Relaxed structures from a DFT study of an ordered monolayer of the phosphonic acid C6H7O3P (R-PO(OH)2 → RPO3* + H2, R = phenyl) on bare Rh(111)

They can include metastable forms, forms that only their symmetry keeps from distorting, and reference structures, such as a clean host or a free molecule. Many lattices were held, and may come from another functional. Learned potentials proposed many of the starting structures, and made any amorphous part.

A slab (12 C, 10 H, 6 O, 2 P and 28 Rh atoms), relaxed in rev-vdW-DF2 with the first 14 atoms held:
58
Lattice="-6.6964 -6.9591 0 4.0178 -2.3197 0 0 0 30" pbc="T T F"
Rh -2.678 -7.732 1
Rh -4.018 -5.413 1
Rh -1.339 -5.413 1
Rh -2.679 -3.093 1
Rh 0 -3.093 1
Rh 2.679 -3.093 1
Rh 1.339 -0.773 1
Rh -5.357 -6.186 3.187
Rh -2.678 -6.186 3.187
Rh 0 -6.186 3.187
Rh -1.339 -3.866 3.187
Rh 1.339 -3.866 3.187
Rh 0 -1.546 3.187
Rh 2.679 -1.546 3.187
Rh -6.69 -6.953 5.369
Rh -4.012 -6.957 5.371
Rh -1.335 -6.956 5.407
Rh -2.679 -4.644 5.406
Rh 0 -4.646 5.372
Rh -1.342 -2.328 5.369
Rh 1.336 -2.317 5.367
Rh -2.673 -7.75 7.547
Rh -2.659 -3.091 7.546
Rh 0.004 -3.059 7.536
Rh 2.679 -3.093 7.493
Rh 1.312 -0.792 7.537
Rh -4.017 -5.405 7.566
Rh -1.345 -5.417 7.567
O -2.803 -7.797 9.576
O -4.023 -5.547 9.589
O -1.224 -5.336 9.591
O 0.038 -3.088 9.564
O -2.683 -2.954 9.575
O 1.352 -0.803 9.566
P -4.067 -7.03 10.054
P 0.04 -4.56 10.054
C -4.065 -7.059 11.84
C 0.072 -4.537 11.84
H -1.945 -6.648 11.957
H -3.253 -4.263 11.976
H -0.621 -2.5 11.984
H 0.517 -0.496 12.002
C -2.863 -6.825 12.524
C 0.47 -5.69 12.534
C -0.297 -3.382 12.541
C -5.248 -7.298 12.55
C -5.223 -7.311 13.945
C -2.848 -6.84 13.917
C 0.504 -5.678 13.927
C -0.258 -3.381 13.935
H -1.908 -6.668 14.446
H -3.193 -4.254 14.464
H -0.564 -2.489 14.484
H 0.549 -0.514 14.502
C -4.026 -7.087 14.628
C 0.145 -4.523 14.627
H -4.012 -7.098 15.721
H 0.175 -4.517 15.721

A slab (12 C, 10 H, 6 O, 2 P and 28 Rh atoms), relaxed in rev-vdW-DF2 with the first 14 atoms held:
58
Lattice="-1.3393 6.9591 0 -5.3571 -4.6394 0 0 0 30" pbc="T T F"
Rh -5.357 -3.093 1
Rh -4.018 -0.773 1
Rh -1.339 -0.773 1
Rh -5.357 1.546 1
Rh -2.679 1.546 1
Rh -4.018 3.866 1
Rh -1.339 3.866 1
Rh -5.357 -1.546 3.187
Rh -2.679 -1.546 3.187
Rh -4.018 0.773 3.187
Rh -1.339 0.773 3.187
Rh -5.357 3.093 3.187
Rh -2.679 3.093 3.187
Rh -1.339 5.413 3.187
Rh -4.015 -2.33 5.382
Rh -5.353 0.012 5.376
Rh -2.672 -0.001 5.365
Rh -6.689 2.32 5.371
Rh -4.021 2.315 5.408
Rh -1.332 2.314 5.387
Rh -2.681 4.637 5.384
Rh -4.014 -0.775 7.504
Rh -1.362 -0.775 7.499
Rh -1.323 3.86 7.496
Rh -5.335 -3.077 7.553
Rh -5.349 1.528 7.604
Rh -2.696 1.531 7.553
Rh -4.02 3.874 7.6
O -1.367 -0.69 9.48
O -1.319 3.782 9.479
O -5.326 -3.15 9.585
O -2.712 1.599 9.588
O -5.518 1.55 9.67
O -3.865 3.855 9.672
P -0.108 0.015 10.06
P -2.576 3.074 10.062
H -2.258 -1.141 11.568
H -5.778 -0.407 11.56
C -0.436 -0.001 11.823
C -2.244 3.096 11.825
C -1.58 -0.677 12.288
C -1.098 3.771 12.284
H -4.107 -3.4 12.362
H -3.931 1.862 12.375
C -4.949 -3.991 12.731
C -3.087 2.452 12.739
C -1.833 -0.748 13.655
C -0.841 3.849 13.651
H -2.718 -1.283 14.014
H -5.312 -0.256 14.004
C -5.198 -4.089 14.101
C -2.834 2.555 14.108
C -0.951 -0.158 14.563
C -1.721 3.264 14.563
H -4.532 -3.587 14.808
H -3.498 2.058 14.819
H -1.143 -0.228 15.637
H -1.527 3.341 15.637

A slab (12 C, 10 H, 6 O, 2 P and 28 Rh atoms), relaxed in rev-vdW-DF2 with the first 14 atoms held:
58
Lattice="-6.6964 -6.9591 0 4.0178 -2.3197 0 0 0 30" pbc="T T F"
Rh -2.678 -7.732 1
Rh -4.018 -5.413 1
Rh -1.339 -5.413 1
Rh -2.679 -3.093 1
Rh 0 -3.093 1
Rh 2.679 -3.093 1
Rh 1.339 -0.773 1
Rh -5.357 -6.186 3.187
Rh -2.678 -6.186 3.187
Rh 0 -6.186 3.187
Rh -1.339 -3.866 3.187
Rh 1.339 -3.866 3.187
Rh 0 -1.546 3.187
Rh 2.679 -1.546 3.187
Rh -2.678 -9.275 5.396
Rh -4.021 -6.962 5.395
Rh -1.34 -6.964 5.387
Rh -2.681 -4.644 5.367
Rh 0.002 -4.64 5.359
Rh -1.337 -2.316 5.367
Rh 1.343 -2.317 5.387
Rh -4.014 -5.398 7.548
Rh -1.322 -5.396 7.529
Rh -2.684 -3.091 7.499
Rh -0.006 -3.116 7.532
Rh -2.681 -7.728 7.56
Rh 2.666 -3.104 7.55
Rh 1.334 -0.774 7.557
O -2.665 -7.604 9.586
O -1.357 -5.38 9.552
O -3.89 -5.346 9.582
O 2.691 -3.233 9.586
O -0.031 -3.089 9.556
O 1.241 -0.844 9.582
P -2.63 -6.125 10.052
P -0.021 -1.613 10.053
C -2.597 -6.103 11.838
C -0.009 -1.64 11.839
H -1.882 -8.136 11.999
H 1.885 -4.343 11.99
H -3.328 -4.071 11.961
H 2.109 -1.239 11.973
C -2.18 -7.238 12.546
C -2.975 -4.94 12.523
C -1.198 -1.887 12.54
C 1.189 -1.423 12.533
C -2.143 -7.207 13.939
C -2.931 -4.919 13.916
C -1.18 -1.918 13.934
C 1.196 -1.452 13.927
H -1.812 -8.092 14.486
H 1.909 -4.4 14.483
H -3.253 -4.025 14.453
H 2.132 -1.287 14.462
C -2.514 -6.047 14.624
C 0.013 -1.703 14.627
H -2.485 -6.025 15.717
H 0.02 -1.724 15.72

A slab (12 C, 10 H, 6 O, 2 P and 32 Rh atoms), relaxed in rev-vdW-DF2 with the first 16 atoms held:
62
Lattice="-8.0357 4.6394 0 -2.6785 -4.6394 0 0 0 30" pbc="T T F"
Rh -2.679 -3.093 1
Rh -6.696 -0.773 1
Rh -4.018 -0.773 1
Rh -1.339 -0.773 1
Rh -8.036 1.546 1
Rh -5.357 1.546 1
Rh -2.679 1.546 1
Rh -6.696 3.866 1
Rh -5.357 -1.546 3.187
Rh -2.679 -1.547 3.187
Rh -9.375 0.773 3.187
Rh -6.696 0.773 3.187
Rh -4.018 0.773 3.187
Rh -1.339 0.773 3.187
Rh -8.036 3.093 3.187
Rh -5.357 3.093 3.187
Rh -4.011 -2.32 5.379
Rh -10.71 -0.001 5.378
Rh -8.032 -0.005 5.379
Rh -5.354 -0.003 5.378
Rh -2.674 -0.004 5.379
Rh -9.371 2.32 5.38
Rh -6.69 2.319 5.379
Rh -4.016 2.317 5.38
Rh -2.671 -3.077 7.545
Rh -6.706 -0.787 7.545
Rh -3.998 -0.782 7.546
Rh -8.029 1.543 7.501
Rh -2.671 1.543 7.501
Rh -6.678 3.854 7.546
Rh -1.344 -0.781 7.551
Rh -5.352 1.556 7.551
O -2.643 -3.15 9.578
O -6.631 -0.771 9.579
O -4.064 -0.745 9.585
O -1.267 -0.717 9.585
O -5.362 1.457 9.584
O -6.745 3.889 9.586
P -10.692 0.014 10.059
P -5.357 -0.026 10.059
C -10.695 0.03 11.846
C -5.368 -0.027 11.846
H -3.114 -2.498 11.974
H -7.431 -0.668 11.98
H -3.296 0.597 11.994
H -7.542 2.557 12.003
C -2.934 -3.419 12.536
C -6.539 -0.371 12.539
C -4.206 0.339 12.544
C -7.764 3.48 12.549
C -2.96 -3.424 13.932
C -6.544 -0.339 13.935
C -4.221 0.366 13.938
C -7.791 3.485 13.943
H -3.171 -2.496 14.469
H -7.455 -0.608 14.476
H -3.317 0.654 14.481
H -7.596 2.559 14.49
C -2.712 -4.608 14.633
C -5.389 0.03 14.632
H -0.055 0.031 15.726
H -5.397 0.053 15.725

A slab (12 C, 10 H, 6 O, 2 P and 32 Rh atoms), relaxed in rev-vdW-DF2 with the first 16 atoms held:
62
Lattice="-6.6964 2.3197 0 -1.3393 -6.9591 0 0 0 30" pbc="T T F"
Rh -4.018 -5.413 1
Rh -1.339 -5.413 1
Rh -5.357 -3.093 1
Rh -2.679 -3.093 1
Rh -6.696 -0.773 1
Rh -4.018 -0.773 1
Rh -1.339 -0.773 1
Rh -5.357 1.546 1
Rh -2.679 -6.186 3.187
Rh -6.696 -3.866 3.187
Rh -4.018 -3.866 3.187
Rh -1.339 -3.866 3.187
Rh -5.357 -1.546 3.187
Rh -2.679 -1.546 3.187
Rh -6.696 0.773 3.187
Rh -4.018 0.773 3.187
Rh -5.361 -4.649 5.375
Rh -2.688 -4.645 5.37
Rh -6.707 -2.319 5.375
Rh -4.018 -2.32 5.375
Rh -1.343 -2.329 5.375
Rh -5.367 -0.006 5.37
Rh -2.689 0 5.374
Rh 0 0.001 5.374
Rh -4.031 -5.421 7.541
Rh -1.326 -5.427 7.541
Rh -5.36 -3.095 7.497
Rh -2.683 -3.074 7.541
Rh -6.709 -0.781 7.544
Rh -4.004 -0.789 7.541
Rh -1.343 -0.776 7.497
Rh -5.362 1.567 7.538
O -3.958 -5.384 9.58
O -1.416 -5.408 9.571
O -2.712 -3.156 9.576
O -4.091 -0.769 9.575
O -6.633 -0.731 9.583
O -5.388 1.49 9.57
P -2.679 -4.635 10.052
P -5.347 0.015 10.052
C -2.67 -4.63 11.839
C -5.326 0.026 11.839
H -7.197 -4.841 11.991
H -1.692 -2.705 11.974
H -4.774 -2.067 11.971
H -2.315 0.404 11.989
C -3.206 -5.723 12.539
C -2.104 -3.55 12.532
C -5.015 -1.157 12.529
C -5.627 1.202 12.542
C -3.174 -5.729 13.934
C -2.075 -3.566 13.927
C -5.007 -1.16 13.923
C -5.617 1.189 13.938
H -7.188 -4.854 14.487
H -1.627 -2.729 14.467
H -4.761 -2.08 14.46
H -2.261 0.385 14.479
C -2.609 -4.653 14.626
C -5.307 0.012 14.626
H -2.585 -4.662 15.718
H -5.297 0.007 15.719

A slab (12 C, 10 H, 6 O, 2 P and 32 Rh atoms), relaxed in rev-vdW-DF2 with the first 16 atoms held:
62
Lattice="-9.3749 2.3197 0 -2.6785 -4.6394 0 0 0 30" pbc="T T F"
Rh -8.036 -3.093 1
Rh -5.357 -3.093 1
Rh -2.679 -3.093 1
Rh -9.375 -0.773 1
Rh -6.696 -0.773 1
Rh -4.018 -0.773 1
Rh -1.339 -0.773 1
Rh -8.036 1.546 1
Rh -4.018 -3.866 3.187
Rh -10.714 -1.547 3.187
Rh -8.036 -1.546 3.187
Rh -5.357 -1.547 3.187
Rh -2.679 -1.547 3.187
Rh -9.375 0.773 3.187
Rh -6.696 0.773 3.187
Rh -4.018 0.773 3.187
Rh -9.375 -2.323 5.372
Rh -6.695 -2.321 5.374
Rh -4.019 -2.327 5.385
Rh -1.346 -2.319 5.38
Rh -8.033 -0.002 5.375
Rh -5.358 0.002 5.375
Rh -2.675 0.001 5.381
Rh -9.375 2.317 5.374
Rh -8.048 -3.094 7.545
Rh -9.38 -0.77 7.499
Rh -6.693 -0.755 7.539
Rh -4.018 -0.774 7.506
Rh -8.021 1.536 7.54
Rh -5.35 -3.101 7.569
Rh -2.68 -3.073 7.563
Rh -1.362 -0.787 7.557
O -2.636 -3.184 9.597
O -5.466 -3.077 9.62
O -8.019 -2.981 9.573
O -6.652 -0.809 9.568
O -1.271 -0.783 9.595
O -8.092 1.55 9.564
P -6.722 -2.277 10.065
P -9.37 2.289 10.06
C -6.807 -2.227 11.85
C -9.311 2.258 11.845
H -10.036 -1.437 11.909
H -6.972 -0.07 11.921
H -1.845 -1.045 12.065
H -4.016 0.259 12.058
C -10.859 -1.858 12.495
C -6.952 -0.994 12.506
C -6.789 -3.424 12.581
C -0.984 -0.62 12.588
C -10.791 -1.882 13.886
C -7.07 -0.967 13.896
C -6.905 -3.385 13.969
C -0.907 -0.639 13.981
H -9.911 -1.474 14.388
H -7.187 -0.007 14.405
H -4.218 0.322 14.54
C -7.044 -2.159 14.626
H -1.723 -1.077 14.562
C -9.165 2.213 14.629
H -7.142 -2.133 15.714
H -9.109 2.198 15.721

A slab (6 C, 5 H, 3 O, 1 P and 20 Rh atoms), relaxed in rev-vdW-DF2 with the first 10 atoms held:
35
Lattice="-5.3571 -4.6394 0 4.0178 -2.3197 0 0 0 30" pbc="T T F"
Rh -1.339 -5.413 1
Rh -2.679 -3.093 1
Rh 0 -3.093 1
Rh 2.679 -3.093 1
Rh 1.339 -0.773 1
Rh -4.018 -3.866 3.187
Rh -1.339 -3.866 3.187
Rh 1.339 -3.866 3.187
Rh 0 -1.547 3.187
Rh 2.679 -1.547 3.187
Rh -2.68 -4.631 5.361
Rh 0.011 -4.636 5.381
Rh -1.333 -2.323 5.377
Rh 1.34 -2.332 5.383
Rh 4.007 -2.323 5.361
Rh -4.008 -5.401 7.505
Rh -1.341 -5.425 7.506
Rh -2.7 -3.116 7.563
Rh 0.014 -3.101 7.556
Rh 2.686 -3.058 7.567
O 2.719 -3.151 9.616
O -2.606 -3.104 9.603
O -0.067 -3.065 9.593
P -1.343 -2.317 10.078
H -0.961 -4.479 11.938
C -1.345 -2.346 11.864
H 2.291 -2.548 12.075
C -1.145 -3.571 12.521
C 2.458 -3.492 12.601
C -1.16 -3.616 13.914
C 2.447 -3.547 13.995
H -0.993 -4.567 14.426
H 2.269 -2.636 14.571
C -1.372 -2.446 14.649
H -1.382 -2.485 15.741
